First-principles data

Zr₃S₄Se₂ (space group #156) | LDA | enthalpy of formation -1.68 eV atom⁻¹
Zr₃Ti₃In₂C₂ (space group #47) | PBEsol (remark: doubtful: it includes the strain energy of another functional's geometry) | enthalpy of formation -0.60 eV atom⁻¹
LuCo3B2 (space group P6/mmm) | PBE | density of states within about 0.2 eV of the Fermi energy 0.582 states/eV per atom
CoRuSi₂Ge₂ (space group #166) | PET-OMat-S (machine-learned potential) | Hill shear modulus 37.18 GPa | E_VRH 102.6 GPa | second-order elastic constant C11 176.4 GPa | second-order elastic constant C12 113.5 GPa | second-order elastic constant C13 127.3 GPa | second-order elastic constant C33 199.5 GPa